Q: What does PW91 give for the (100) surface of HgGeSe2 in Pmn21 (9.8 Å film) (remark: doubtful: it includes the strain energy of another functional's geometry)?
A: The surface energy is 0.26 J/m2.

Q: What does PBE+D3 give for monoclinic BiNa2SbO4 (100) in C2, No. 5 (thickness t = 11.8 Å) (remark: doubtful: it includes the strain energy of another functional's geometry)?
A: The surface energy is 0.65 J/m2.

Q: What does PBE give for tetragonal ScYN2 (110) in P4/mmm, No. 123 (thickness t = 9.4 Å) (remark: doubtful: it includes the strain energy of another functional's geometry)?
A: The surface energy is 0.86 J/m2.

Q: What does PET-MAD-S 1.6 (machine-learned potential) give for the (100) surface of Ni4GeSi in Pmn21 (5.6 Å film)?
A: The surface energy is 1.96 J/m2.

Q: What does PET-OMat-S (machine-learned potential) give for trigonal WHfC (11-20) in P3m1, No. 156 (thickness t = 7.7 Å)?
A: The surface energy is 2.77 J/m2.

Task: estimate the PET-OMat-S (machine-learned potential) result for B2 MnNi (110) (thickness t = 12.2 Å).
Answer: surface energy 1.79 J/m2

Task: estimate the PET-OMat-S (machine-learned potential) result for fcc Zn (001) (thickness t = 3.8 Å).
Answer: surface energy 0.76 J/m2
As measured, Zn (P63/mmc) has a mean surface energy of 0.83 J/m² (solid at melting point).

Q: What does rev-vdW-DF2 give for orthorhombic MoW2Nb (010) in Imm2, No. 44 (thickness t = 6.8 Å) (remark: doubtful: it includes the strain energy of another functional's geometry)?
A: The surface energy is 3.32 J/m2.

Q: What does PBEsol give for the (001) surface of rock-salt InP in Fm-3m (10.9 Å film)?
A: The surface energy is 0.45 J/m2.
Experimentally, InP (F-43m) has a surface energy of 0.86 J/m² ((110) face, fracture surface energy).

Task: estimate the PET-MAD-S 1.6 (machine-learned potential) result for rhombohedral PbHgSTe (11-20) in R3m, No. 160 (thickness t = 7.2 Å).
Answer: surface energy 0.15 J/m2

Task: estimate the PET-OMat-S (machine-learned potential) result for rock-salt ZrN (110) in Fm-3m, No. 225 (thickness t = 13.0 Å).
Answer: surface energy 2.26 J/m2

Q: What does r²SCAN give for the (11-20) surface of TiAlN2 in P3m1 (9.5 Å film) (remark: doubtful: it includes the strain energy of another functional's geometry)?
A: The surface energy is 1.74 J/m2.

Task: estimate the PBEsol result for tetragonal FeNaAs (100) in P4/nmm, No. 129 (thickness t = 3.9 Å) (remark: doubtful).
Answer: surface energy 1.07 J/m2

Q: What does MACE-MPA-0 (machine-learned potential) give for rhombohedral InAlO3 (11-20) in R3c, No. 161 (thickness t = 7.8 Å)?
A: The surface energy is 1.22 J/m2.

Q: What does PBE+D3(BJ) give for the (010) surface of Ga in Cmce (7.7 Å film) (remark: doubtful: it includes the strain energy of another functional's geometry)?
A: The surface energy is 0.98 J/m2.
Measurements on Ga (Cmce) find a mean surface energy of 0.77 J/m² (293 K).

Q: What does PBE give for the (010) surface of TiPtSi2 in Pmc21 (6.6 Å film)?
A: The surface energy is 1.47 J/m2.